{"compound": "GaN", "system": "pair made of a Ca dopant on a Ga site and an Al dopant on a Ga site, charge 0, spin 1/2, about C1 symmetry, nucleus: Ca with 4 N at 2.20 to 2.26 Å, part of the defect, 2.26 Å from the atom with the most spin", "method": "r2SCAN on HSE06 geometries", "quadrupole coupling constant e²qQ/h of ⁴³Ca [MHz]": -2.67, "atomic spin population (Voronoi partitioning) [electrons]": 0.037}
{"compound": "baddeleyite-type HfO2", "system": "pair made of an O vacancy and a Ca dopant on a Hf site, charge -1, spin 1/2, on the O site with 3 Hf at a mean 2.08 Å, about C1 symmetry, nucleus: Ca with 6 O at 2.18 to 2.35 Å, part of the defect, 4.01 Å from the atom with the most spin", "method": "PBEsol on HSE06 geometries", "quadrupole coupling constant e²qQ/h of ⁴³Ca [MHz]": -4.66, "atomic spin population (Voronoi partitioning) [electrons]": 0.124}
{"compound": "AlN", "system": "pair made of a Ga dopant on an Al site and a Ca dopant on an Al site, charge +1, spin 1, about C1 symmetry, nucleus: Ca with 5 N at 2.16 to 2.86 Å, part of the defect, 2.22 Å from the atom with the most spin", "method": "PBEsol on HSE06 geometries", "remark": "the sign means little, as η is near 1", "quadrupole coupling constant e²qQ/h of ⁴³Ca [MHz]": -2.62}
{"compound": "m-ZrO2", "system": "pair made of a Ti dopant on a Zr site and a Ca dopant on a Zr site, charge -1, spin 1/2, about C1 symmetry, nucleus: Ca with 7 O at 2.20 to 2.56 Å, part of the defect, 4.54 Å from the atom with the most spin", "method": "PBEsol on HSE06 geometries", "remark": "this charge is never the stable one", "quadrupole coupling constant e²qQ/h of ⁴³Ca [MHz]": -4.53, "atomic spin population (Voronoi partitioning) [electrons]": 0.007}
{"compound": "beta-Ga2O3", "space_group": "C2/m, no. 12", "system": "pair made of H in an interstitial position and a Ca dopant on a Ga site, charge +1, spin 1/2, on the Ga site with 6 O at a mean 2.00 Å, about C1 symmetry, nucleus: Ca with 6 O at 2.14 to 2.31 Å, part of the defect, 2.31 Å from the atom with the most spin", "method": "PBEsol on HSE06 geometries", "quadrupole coupling constant e²qQ/h of ⁴³Ca [MHz]": 3.70, "atomic spin population (Voronoi partitioning) [electrons]": -0.002}
{"compound": "corundum (Al2O3)", "system": "pair made of a Ca dopant on an Al site and a C dopant on an O site, charge -1, spin 1, about C1 symmetry, nucleus: Ca with 5 O at 2.07 to 2.34 Å and 1 C at 2.34 Å, part of the defect, 2.34 Å from the atom with the most spin", "method": "PBEsol on HSE06 geometries", "quadrupole coupling constant e²qQ/h of ⁴³Ca [MHz]": -4.67, "atomic spin population (Voronoi partitioning) [electrons]": 0.063}